Calculated properties

At the transition-state theory on ωB97M(2)//PBE0-D3(BJ) level, the gas-phase reaction HfEt(OMe)3 → HfH(OMe)3 + C2H4 (remark: not checked against measurements) shows a base-10 logarithm of the high-pressure limiting rate constant (in s⁻¹) at 300 °C of -1.4 and a base-10 logarithm of the high-pressure limiting rate constant (in s⁻¹) at 400 °C of 0.7.